Ti5TaW3 [P31m], (10-10) surface
functional: PET-MAD, on structures that it relaxed and DFT didn't
remark: on (10−10), next to Ti
barrier to splitting gaseous CH4 by a learned potential, which relaxed the structures: 0.17 eV
transition-state energy for splitting CH4 by a learned potential, which relaxed the structures: 0.17 eV
energy of CH4's fragments side by side by a learned potential, which relaxed the structures: -1.48 eV

(31-1) PbZr2O6 surface [P21/c]
functional: PET-MAD, on structures that it relaxed and DFT didn't
remark: on (31−1), C next to Zr, H to O
barrier to splitting gaseous CH4 by a learned potential, which relaxed the structures: 0.53 eV
barrier to splitting adsorbed CH4 by a learned potential, which relaxed the structures: 0.87 eV
transition-state energy for splitting CH4 by a learned potential, which relaxed the structures: 0.53 eV
energy of CH4's fragments side by side by a learned potential, which relaxed the structures: -0.08 eV